DFT results

r2SCAN+rVV10 predicts that a shorted capacitor of polar (Pca21) Hf0.5Zr0.5O2 (001) between W(110) electrodes (8 cation planes thick, ordered alloy, bcc W strained to fit the film, abrupt single-domain model, polarization counted from cubic fluorite, with 1/6 O added for each outermost cation at its top interface, polarized toward the top interface, at the interface that the polarization points away from) (remark: not checked against measurements) has an areal density of contacts from the film's O to the electrode's W of 18.9 per nm², a shortest length of contacts from the film's O to the electrode's W of 2.06 Å, a mean length of contacts from the film's O to the electrode's W of 2.18 Å, an areal density of contacts from the film's Hf to the electrode's W of 13.9 per nm², a shortest length of contacts from the film's Hf to the electrode's W of 2.94 Å and a mean length of contacts from the film's Hf to the electrode's W of 3.47 Å.